DFT results

[DFT (LDA)] löllingite (As2Fe), (100) facet, t_film = 10.5 Å: work function = 4.97 eV
[DFT (r2SCAN)] S2Se3Si2Sn2Te3, ultrathin sheet (remark: doubtful): work function = 5.20 eV
[DFT (LDA)] AuBe intermetallic [#198], (001) facet, t_film = 4.7 Å: work function = 5.11 eV
[DFT (r2SCAN)] CoAu3Cu2Sn6 intermetallic [#164], (10-10) facet, t_film = 3.6 Å: work function = 4.56 eV
[PBE+D3(BJ)] GaSbTe3 [#160], ultrathin sheet, 2L (remark: doubtful): work function = 4.50 eV
[DFT (PBEsol)] fcc In(001) surface, t_film = 21.1 Å: work function = 4.09 eV; vs observed: In (I4/mmm): work function 4.06 eV (photoemission)
[DFT (PBEsol)] W3Mo intermetallic [#65], (010) facet, t_film = 4.5 Å: work function = 4.62 eV
[DFT (r2SCAN)] AgCu2Al3 intermetallic [#10], (110) facet, t_film = 9.5 Å: work function = 4.35 eV
[DFT (r2SCAN)] molybdenum chromium nitride Mo3CrN4 [#164], (10-10) facet, t_film = 4.9 Å (remark: doubtful): work function = 4.84 eV
[DFT (PBE)] platinum silicide Pt2Si3 [#194], (11-20) facet, t_film = 7.9 Å: work function = 4.95 eV
[PW91] CNTi2(110) surface [#123], t_film = 6.4 Å: work function = 3.44 eV
[DFT (PBE)] SnGe [Fmmm], (100) surface, 11.0 Å film: work function = 4.10 eV